Computed values

finite-field PBEsol predicts that those unreacted O-H bonds that were held in place (1 per cell) around the step O-H* + AlMe3 → O-AlMe2* + CH4 on a-InGaZnO₄ surface at a coverage of 6.9 OH/nm² (computational cell 1.2 nm² in area) (remark: not checked against measurements; one small patch, and a learned potential made the glass; the product may have lower forms; each bond is taken as a local mode) has a total integrated IR intensity of their stretching bands after the step (out-of-plane polarization) of 16 km/mol.
rev-vdW-DF2 gives 3L-MoSe₂ with AbA/BaB/AbA stacking order (site letters run upward through the stack, cations lowercase and anions uppercase) (remark: not checked against measurements; sensitive to the choice of valence shells) an Eb per interface of 22.97 meV/Å².
hybrid DFT (HSE06) predicts that F on C's site next to vanadium (V, which isn't a vacancy) on Si's site in 4H-SiC (P63mc) (4H polytype, charge 0, spin 1, on the hexagonal site of Si and the quasi-cubic site of C, about Cs symmetry, nucleus: Si with 4 C at 1.85 to 1.91 Å, 3.07 Å from the atom with the most spin, mean of 2 alike) has a N↑ − N↓ in the atom's Voronoi cell of 0.009 electrons, a net s-electron spin within the atom's projector augmented-wave sphere of 0.003 electrons and a spin-up minus spin-down p occupation in the atom's PAW sphere of 0.004 electrons.
r²SCAN+rVV10 predicts that the band of the bend of CH bonded to two C and N (the higher in wavenumber of 2 such; 2 modes per cell) at the reacting site after the step SiH3(NiPr2) → SiH3* + NiPr2* on uncovered (0001) face of ruthenium (computational cell 1.0 nm² in area) (remark: such values missed their lab check in r2SCAN+rVV10; the product may have lower forms) has an ω_harm (intensity-weighted mean) of 1338 cm-1.
rev-vdW-DF2//r²SCAN+rVV10 predicts that the reaction O-Mn(iPr-amd)* + H2S → O-Mn(SH)* + HiPr-amd (co-reactant's ligand exchange; following O-H* + Mn(iPr-amd)2 → O-Mn(iPr-amd)* + HiPr-amd; the grafted Mn is bonded to one O and one OH of the surface; iPr-amd = N,N'-diisopropylacetamidinato) on α-cristobalite SiO₂(101) with 4.9 Q3 silanols (single Si-OH) per nm² (slab model with a 1.63 nm² lateral cell) (remark: not checked against measurements) has an adsorption energy of the reactant before it reacts (negative values mean binding) of -0.43 eV, a reaction energy ΔE, separated reactants → separated products of 0.36 eV, an energy change from the separated reactants to the separated products, at the energetically preferred site found of 0.15 eV, an energy of reaction from isolated reactants to adsorbed products, before any product desorbs of -1.36 eV and an E_des (product) of 1.72 eV.
DFT (r2SCAN) gives interstitial hydrogen in amorphous aluminum tin zinc oxide (Al:Sn:Zn = 1:2:4) (q = -1, H attached to an O that binds Sn at 2.05 Å and 2.15 Å, with the second-nearest O 1.82 Å from H) (remark: a learned potential made the glass; this method's wavenumbers just missed their lab check) a harmonic vibrational frequency of the O-H stretch of 3420 cm-1, an O–H bond distance of 0.981 Å and a H Bader charge of 0.62 e.
LAK on r²SCAN geometries predicts that an O atom (bonded to 2 In and 1 Ga; 2.61 Å from the defect) at an O vacancy with one H 2.6 Å away (charge -1; as H on metal; the missing O was bonded to 1 In, 1 Ga and 2 Zn; the metals nearest to the vacant site are Ga at 1.6 Å, In at 1.7 Å, Zn at 2.2 Å, Zn at 2.3 Å and Zn at 3.6 Å) in a-InGaZnO (In:Ga:Zn = 2:1:1) (remark: such values missed their lab check; a learned potential made the glass; metals trap two of the electrons, and in HSE06 such forms are almost never as stable as charge +1) has a ¹⁷O QCC (C_Q) of 2.54 MHz.
PBEsol on HSE06 geometries predicts that the Be_Ga-Be_Ga associate in monoclinic Ga₂O₃ (charge -1, spin 1/2, on the Ga site with 4 O at a mean 1.84 Å and the Ga site with 4 O at a mean 1.84 Å, about Cs symmetry, nucleus: Ga with 6 O at 1.92 to 2.21 Å, 4.41 Å from the atom with the most spin, mean of 2 alike) has a CQ(⁶⁹Ga) of 11.6 MHz and a N↑ − N↓ in the atom's Voronoi cell of 0.000 electrons.
HSE06 on r²SCAN+rVV10 geometries predicts that a (111) superlattice of perovskite SrTiO3 and BaZrO3 (1 and 1 cation planes in turn, stress-free) (remark: not checked against measurements) has a total energy minus the combined energy of 0.5 SrTiO₃ and 0.5 BaZrO₃, each in the perovskite structure of 142.7 meV per formula unit.
DD-r²SCAN gives vanadium replacing gallium in Ga1 Sb1 (ground-state configuration in each charge state) (remark: not checked against measurements) a minimum principal component of the elastic dipole tensor, charge state -1, Fermi level at the valence band maximum (positive for expansion) of 0.2 eV, a middle eigenvalue of the elastic dipole tensor, charge state -1, EF at the valence band maximum (positive for lattice expansion) of 0.2 eV and a maximum eigenvalue of the elastic dipole tensor Pij for q = -1 and EF = E_VBM (positive = expansive) of 4.4 eV.
PBE0-D3(BJ) on r²SCAN+rVV10 geometries predicts that one He atom in TiSi₂O₆ glass (lowest-energy interstitial site of one cell, centre 2.87 Å from the nearest pristine host atom, shortest contact with the host He···O 3.11 Å) (remark: not checked against measurements; a learned potential made the glass; bonds of the glass change; counted from a lower form of the glass) has an incorporation energy relative to the isolated gas species (negative if bound) of -0.06 eV.
r²SCAN+rVV10//rev-vdW-DF2 gives the reaction Cu(iPr-amd)* → Cu(CH3CH(CH2)NC(CH3)NCH(CH3)CH3)* + H* on Al-terminated θ-CuAl2(001) precovered with 16.4 H per nm² (1.83 nm² cell, iPr-amd: N,N'-diisopropylacetamidinate) (remark: the same calculation in rev-vdW-DF2 missed its lab check on clean surfaces' barriers; the surface itself rearranges; the layer rearranges into a higher form than its reference, and a lower one may exist; may include a further rebuilding of the surface) a barrier height from the adsorbed reactant to the transition state of 1.92 eV and a change in apparent activation energy relative to the clean surface, both measured from the gas phase of 0.65 eV.
harmonic transition-state theory on rev-vdW-DF2 gives CH₂CHCH(CH₂)O(a) → CH₂CCH(CH₂)O(a) + H(a) on the Ir(100) facet (remark: this method missed its lab check on barriers) a log10 of the forward rate coefficient in s⁻¹ at 200 °C of 9.3, a log10 of the forward rate coefficient in s⁻¹ at 300 °C of 10.0, a log10 of the forward rate coefficient in s⁻¹ at 400 °C of 10.5 and a log10(k_rev/s⁻¹) at 300 °C, per site at unit coverages of 7.7.
transition-state theory with Eckart tunneling on PW6B95-D3(BJ)//ωB97X-D3(BJ) gives the ligand-exchange reaction SiH(CH₃)₂(N(CH₃)₂) + Al(CH₃)₃ → Si(CH₃)₃(N(CH₃)₂) + AlH(CH₃)₂ in the gas phase (remark: not checked against measurements) a base-10 logarithm of the limiting high-pressure rate constant k∞ in cm³ molecule⁻¹ s⁻¹ at 100 °C of -26.3, a base-10 logarithm of the limiting high-pressure rate constant k∞ in cm³ molecule⁻¹ s⁻¹ at 200 °C of -24.4, a base-10 logarithm of the limiting high-pressure rate constant k∞ in cm³ molecule⁻¹ s⁻¹ at 300 °C of -23.1 and a base-10 logarithm of the limiting high-pressure rate constant k∞ in cm³ molecule⁻¹ s⁻¹ at 400 °C of -22.1.
binary-encounter-Bethe (BEB) theory on Hartree-Fock orbitals with an ωB97M-V threshold gives gaseous ZrI (name: zirconium monoiodide) (remark: not checked against measurements; a ground state's spin is unsure) a Maxwell-averaged electron ionisation rate coefficient ⟨σv⟩ at Te = 2 eV of 2.6e-15 m³/s, a Maxwell-averaged electron ionisation rate coefficient ⟨σv⟩ at Te = 3 eV of 1.2e-14 m³/s, a Maxwell-averaged electron ionisation rate coefficient ⟨σv⟩ at Te = 5 eV of 4.5e-14 m³/s and a Maxwell-averaged electron ionisation rate coefficient ⟨σv⟩ at Te = 10 eV of 1.5e-13 m³/s.
transition-state theory on RPBE with r²SCAN+rVV10's prefactor predicts that isolated Cu(ads) on biaxially strained Ag(111) (ε = −1.5%, compressive) (remark: not checked against measurements; only a scale, as the barrier is under 3 kT) has a k_hop per path along the easiest direction (T = 25 °C) of 1.4e+11 s⁻¹, a k_hop per path along the easiest direction (T = 100 °C) of 2.4e+11 s⁻¹, a k_hop per path along the easiest direction (T = 250 °C) of 4.4e+11 s⁻¹ and a k_hop per path along the easiest direction (T = 400 °C) of 6.2e+11 s⁻¹.
DFT (r2SCAN) predicts that an O atom (bonded to 1 In and 2 Ga; 2.62 Å from the defect) at an O vacancy (charge 0; the missing O was bonded to 3 Ga; nearest metals Ga at 1.5 Å, Ga at 1.5 Å, Ga at 2.4 Å, Ga at 3.0 Å and Ga at 3.0 Å) in amorphous In-Ga oxide (In:Ga = 1:2) (remark: not checked against measurements; a learned potential made the glass; with the core hole its sign may differ) has an initial-state O 1s core-level binding energy shift relative to the O average in the defect-free film of -0.32 eV and a change in the atom's initial-state O 1s binding energy on introducing the defect of 0.08 eV.
r²SCAN-D4/SMD//B3LYP-D4 with 12 explicit outer waters gives the aqueous equilibrium [TeF3(OH)(H2O)] + HF ⇌ [TeF4(H2O)] + H2O (remark: not checked against measurements, and ωB97M-V/SMD's mean absolute error on binding constants is 2.5 log units) a log10 equilibrium constant (25 °C) of -1.5.
DFT (r2SCAN) gives S bound to the Rh vacancy in Al1 Rh1 (Pm3̄m, no. 221) (S coordinated by 8 Al and 5 Rh, vacancy formation energy included, S referenced to S₂ gas and removed Rh to elemental Rh) (remark: not checked against measurements) a solution energy without ZPE correction of 3.47 eV and a solution energy E_sol including zero-point energy of 3.48 eV.
LAK on r²SCAN geometries gives an In atom (bonded to 5 O; 3.96 Å from the defect) at interstitial H (charge -1; as H on metal; nearest metals Zn at 1.6 Å, Zn at 1.8 Å, Zn at 2.9 Å, In at 2.9 Å and In at 3.1 Å) in amorphous indium zinc oxide with an atomic In:Zn ratio of 2:1 (remark: such values missed their lab check, which had only other elements; a learned potential made the glass; usually not the lowest form at this charge) a ¹¹⁵In NQCC (C_Q) of -67 MHz.
LAK on r²SCAN geometries gives an O atom (bonded to 2 Ga; 3.51 Å from the defect) at an O vacancy holding two H (charge 0; as two H on metals; the missing O was bonded to 2 In, 1 Ga and 1 Zn; nearest metals Zn at 2.1 Å, In at 2.2 Å, Ga at 2.3 Å, In at 2.4 Å and In at 3.3 Å) in a-InGaZnO (In:Ga:Zn = 1:2:1) (remark: such values missed their lab check; a learned potential made the glass) a ¹⁷O QCC (C_Q) of -4.44 MHz.
HSE06 ΔSCF on r²SCAN+rVV10 geometries predicts that an F atom (bonded to C) of intact adsorbed CF2 on hydroxylated monoclinic HfO2(-111), with 2.3 terminal OH and 2.3 bridging OH per nm² (coverage 0.76 per nm²) (remark: not checked against measurements; at best metastable, as a reacted form is lower; a bond of the surface opens) has a F 1s XPS chemical shift referenced to the F atom bonded to C in the free CF₂ molecule of -4.23 eV.
HISS + one-dimensional multiphonon theory with HSE06 coupling gives Cr_Ti in anatase TiO₂ (total spin moment of 1 μB in the +1 charge state and 2 μB in the 0 charge state) (remark: the host also self-traps holes; such values missed their lab check badly, and real capture can be far faster) a hole capture cross section by direct multiphonon emission at room temperature for the defect in charge state 0 of 5.4e-16 cm².
ωB97M-V/SMD//B3LYP-D4 gives the reaction of H₃PO₄ with Hf(OH)₃–OHf(OH)₃ (model compound for HfO₂) that cleaves the Hf–O linkage in aqueous solution (microsolvated by 6 extra waters, 1 mol/L etchant, metal binds the entering ligand first) (remark: this method missed its lab check; no saddle was found, so a constrained structure stands in for it; includes the metal's uptake of water; the metal may hold too few waters; forms with a further bridge, which can be much lower, were left out) a relative electronic energy of TS2 (Hf-O scission, separated reactants as zero) of -216.8 kJ mol⁻¹.
DFT (r2SCAN) gives an O atom (bonded to 2 In, 1 Ga and 1 Zn; 3.99 Å from the defect) at interstitial H (charge -1; as a hydroxyl; nearest metals Zn at 2.5 Å, In at 2.5 Å, In at 2.7 Å, In at 2.8 Å and In at 3.0 Å) in a-InGaZnO (In:Ga:Zn = 4:1:1) (remark: not checked against measurements; a learned potential made the glass; metals trap two of the electrons, and in HSE06 such forms are almost never as stable as charge +1; includes a lasting rearrangement of the glass; without the cell's charged background, about 0.2 eV higher per unit of positive charge; with the core hole its sign may differ) an initial-state O 1s core-level binding energy shift relative to the O average in the defect-free film of 0.60 eV and a change in the atom's initial-state O 1s binding energy on introducing the defect of 0.10 eV.
hybrid DFT (HSE06) predicts that N_O in bixbyite Y₂O₃ (total spin moment of 2 μB in the +3 charge state and 1 μB in the +2 charge state) (remark: it has rearranged away from the named sites; one charge is never the lowest (negative U); such values missed their lab check) has a ΔE_rel at q = +3, initial geometry q = +2 of 1.30 eV, a Huang–Rhys factor on the q = +3 potential energy surface, starting from the q = +2 structure of 30, an effective vibrational quantum ħΩ at charge +3 along the generalized coordinate Q between charge states +3 and +2 of 38 meV, a ΔE_rel at q = +2, initial geometry q = +3 of 1.32 eV, a Huang–Rhys factor on the q = +2 potential energy surface, starting from the q = +3 structure of 32 and an effective vibrational quantum ħΩ at charge +2 along the generalized coordinate Q between charge states +3 and +2 of 37 meV.
transition-state theory on r²SCAN+rVV10 predicts that the reaction O-H* + Ta(NMe2)5 → O-Ta(NMe2)4* + HNMe2 (first ligand exchange) on hydroxylated m-ZrO₂(1̄11) with 4.5 bridging OH per nm² (simulation box cross-sectional area: 1.33 nm2) (remark: this method missed its lab check on barriers) has a log10 of the rate constant (s⁻¹) for reaction from the adsorbed state at 100 °C of 10.6, a log10 of the rate constant (s⁻¹) for reaction from the adsorbed state at 200 °C of 11.0, a log10 of the rate constant (s⁻¹) for reaction from the adsorbed state at 300 °C of 11.3 and a log10 of the rate constant (s⁻¹) for reaction from the adsorbed state at 400 °C of 11.5.
ωB97M-V/C-PCM//B3LYP-D4 predicts that the reaction Si(OH)₃-OSi(CH₃)₃ + HF₂⁻ (aqueous Si–O cleavage, cluster model for silylated oxides or low-k films) (3 additional explicit H₂O, etchant at 1 mol L⁻¹, associative reaction path) (remark: this method missed its lab check; in ωB97M-V/SMD it lies below a neighboring minimum, so is no barrier from that side) has a Gibbs energy of the Si–O cleavage transition state (TS2) at 25 °C measured from the reactants at infinite separation of 45.1 kJ mol⁻¹.
DFT (r2SCAN) gives a free-standing 0.8 nm thick (0001) film of MoP (P-6m2) (5 atomic layers, both faces Mo-terminated, with 5.5 N atoms/nm² adsorbed in an ordered layer on the top face, 300 K, current along [11-20]) (remark: not checked against measurements) a ratio of electrical conductivity to that of the bulk for a common constant relaxation time of 0.177.
RPBE gives a 6-atom Mg cluster on bare CoSi₂(111), ending in a Si-Co-Si trilayer (lowest-energy structure found, unreacted with the surface) (remark: the same calculation in r2SCAN+rVV10 missed its lab check; a larger cell may hold a lower, longer shape) a per-atom dissociation energy of the supported cluster into isolated adatoms of -0.72 eV, an E_detach (one atom to an isolated adatom) of -0.99 eV, an E_form per atom (vs. bulk metal) of -0.26 eV, an Eb = (E_slab + n E_atom − E_cluster/slab)/n of 1.60 eV, an E_4 + E_2 − EN (adsorbed clusters, N the total number of atoms) of -2.11 eV and an E_3 + E_3 − EN (adsorbed clusters, N the total number of atoms) of -2.36 eV.
ωB97M-V/SMD//B3LYP-D4 gives the third activated complex formed as H₃PO₄ breaks the Si–N bond of Si(NH₂)₂(OH)-NHSiH₃ (a cluster mimicking silicon nitride) in aqueous solution (6 further explicit waters, etchant at 1 mol/L, associative path; at this point: Si-O forms) a Wiberg bond order between the central Si and the leaving N of 0.73, an IAO charge on the central Si atom of 1.80 e, an IAO charge q(N) of the leaving atom of -1.19 e and a Wiberg bond order (WBO) of the forming silicon–oxygen bond of 0.09.
r²SCAN+rVV10 gives a lone In adatom on stepped Rh(111) at the B step (triangular microfacet) (remark: this method missed its lab check on barriers; the slab's magnetism may be an artefact) a migration barrier on the upper terrace, by hopping of 0.085 eV, an energy barrier for hops parallel to the step, at its lower edge of 0.339 eV, an activation energy for hopping down over the step edge, starting at the upper edge of 0.379 eV, an Ehrlich–Schwöbel barrier via hopping (saddle-point energy at the step minus that on the terrace) of 0.369 eV, an Eex for descent of the step (from the upper edge) of 0.611 eV and an Ehrlich–Schwoebel barrier for exchange (step-descent saddle energy minus terrace saddle energy) of 0.602 eV.